First-principles data

| compound | symmetry | system | theory | remark | result |
|---|---|---|---|---|---|
| KNa2AuSe2 | Pnnm | - | N12 | - | bulk modulus B 20 GPa |
| YZn2Ge | Amm2 | - | HSE06 | - | density of states within about 0.2 eV of the Fermi energy 0.279 states/eV per atom |
| CaCo2Si2 | I4/mmm | +2.4% (001) biaxial strain, out-of-plane dimension fixed | BEEF-vdW | - | calculated bandgap energy 0.00 eV |
| BaPtSn3 | I4mm | - | MACE-MPA-0 (machine-learned potential) | without LO-TO splitting | highest-frequency Γ mode without LO–TO splitting 166 cm^-1 |
| HgZn7Te8 | P3m1 | - | TASK | - | hole conductivity effective mass (directional harmonic mean) 0.354 m_e |
| CoAl3 | P4/mmm | - | EAM (force field) | without LO-TO splitting | highest-frequency Γ mode without LO–TO splitting 301 cm^-1 |
| NbIr2 | Cmcm | - | PBEsol | - | lowest ω_opt(Γ) (< 0 if imaginary) 123.3 cm^-1; electron-phonon coupling constant λ 0.586; electronic mean free path ℓ at 300 K 3.741 nm |
| Ge3P4 | Fd-3m | - | r2SCAN+rVV10 | - | enthalpy of formation 0.26 eV/atom |